| formula | case | theory | remark | spin-up specific resistance [fΩ m²] | spin-resolved specific resistance (spin down) [fΩ m²] |
|---|---|---|---|---|---|
| CsCl-type RuAl(110)–O–CsCl-type RuAl(110) junction with 28.6 O atoms per nm² | bottom-to-top order, close-packed directions parallel | r2SCAN + Landauer transport | this method missed its lab check on sharp joins of pure metals; an idealized interface; tunneling, so only an order of magnitude; a lower structure may exist | 612 | 573 |
| manganese at the symmetric [-111] tilt boundary Σ7 (321) of fcc iridium | on Ir sites, solute coverage 1.21 atoms/nm² | r2SCAN + Landauer transport | this method missed its lab check on pure metals' clean boundaries; what a magnetic solute adds depends strongly on the functional; may not be converged | 1.60 | 1.62 |
| Mn-decorated (11-22)[1-100] symmetric tilt grain boundary in hcp Ru | on Ru sites, solute coverage 1.06 atoms/nm² | LDA + Landauer transport | the same calculation in r2SCAN missed its lab check on pure metals' clean boundaries; the functionals differ widely on the added resistance; what a magnetic solute adds depends strongly on the functional; may not be converged | 0.809 | 0.866 |
| the hcp Ti(0001) / bcc Mo(110) junction | the lowest in energy of 3 small samples, listed from the bottom up, matched at 14:15 surface cells, strained by up to 0.7%, close-packed rows parallel, with about 25% of the atoms exchanged at random between the two interfacial planes | PBEsol + Landauer transport | the same calculation in r2SCAN missed its lab check on sharp joins of pure metals; the mixing is imposed, and needn't be stable; may not be converged; its magnetic state is unsure | 4.19 | 4.19 |
| the (10-14)[1-210] symmetric tilt grain boundary in hcp Ti | - | LDA + Landauer transport | the same calculation in r2SCAN missed its lab check; its magnetic state is unsure | 4.49 | 4.49 |
| the fcc Rh(111) / L10 TiAl(101) junction | listed from the bottom up, matched at 13:6 surface cells, strained by up to 1%, each crystal's close-packed rows turned from the last one's by 16° | r2SCAN + Landauer transport | this method missed its lab check on sharp joins of pure metals; an idealized interface; may not be converged; its magnetic state is unsure | 3.23 | 3.11 |
| D022 Al3Ti(112) / 7.3 F atoms per nm² / D022 Al3Ti(112) junction | listed from the bottom up, close-packed rows parallel, the two leads twinned | r2SCAN + Landauer transport | this method missed its lab check on sharp joins of pure metals; an idealized interface; a lower structure may exist | 5.68 | 5.78 |
| CsCl-type NiAl Σ3 (112)[1-10] symmetric tilt boundary with Mn replacing Ni | boundary loaded with 1.24 solute atoms per nm² | LDA + Landauer transport | the same calculation in r2SCAN missed its lab check on pure metals' clean boundaries; what a magnetic solute adds depends strongly on the functional; may not be converged | 0.613 | 1.21 |
| C40-VSi2(0001)/Cl (7 nm⁻²)/C40-VSi2(0001) structure | bottom-to-top order, close-packed directions parallel | r2SCAN + Landauer transport | this method missed its lab check on sharp joins of pure metals; an idealized interface; its magnetic state is unsure | 143 | 71.1 |
| Co at the symmetric Σ9 (114)[1-10] tilt GB in Cu (fcc) | on Cu sites, solute coverage 3.69 atoms/nm² | r2SCAN + Landauer transport | this method missed its lab check on pure metals' clean boundaries; a lower structure may exist; the solute hardly binds there; the solute's site lies off the boundary plane; the functionals differ widely on the added resistance; what a magnetic solute adds depends strongly on the functional; may not be converged | 0.248 | 0.521 |
| θ-CuAl2 (101)[010] STGB containing Mn substituted for Al | boundary loaded with 4.34 solute atoms per nm² | PBEsol + Landauer transport | the same calculation in r2SCAN missed its lab check on pure metals' clean boundaries; a lower structure of the clean boundary exists; what a magnetic solute adds depends strongly on the functional; may not be converged | 1.61 | 2.23 |
| the bcc Mo(110) / 45.2 O atoms per nm² / fcc Cu(111) junction | listed from the bottom up, matched at 11:14 surface cells, strained by up to 1.7%, each crystal's close-packed rows turned from the last one's by 4° | LDA + Landauer transport | the same calculation in r2SCAN missed its lab check on sharp joins of pure metals; an idealized interface; its magnetic state is unsure; a lower structure may exist | 20.7 | 22.4 |